Calculated properties

C6H5NO7PbS (space group P-1, no. 2), holes
functional: HSE06+SOC
thermoelectric power at 600 K and a carrier density of 1e+18 cm⁻³: 691 μV/K
thermoelectric power at 600 K and a carrier density of 1e+19 cm⁻³: 492 μV/K
thermoelectric power at 600 K and a carrier density of 1e+20 cm⁻³: 294 μV/K
thermoelectric power at 600 K and a carrier density of 1e+21 cm⁻³: 94 μV/K

SrO2 (strontium peroxide) (space group C2/c, no. 15), mobile electrons
functional: HSE06+SOC
thermoelectric power at 600 K and a carrier density of 1e+18 cm⁻³: -658 μV/K
thermoelectric power at 600 K and a carrier density of 1e+19 cm⁻³: -460 μV/K
thermoelectric power at 600 K and a carrier density of 1e+20 cm⁻³: -264 μV/K
thermoelectric power at 600 K and a carrier density of 1e+21 cm⁻³: -98 μV/K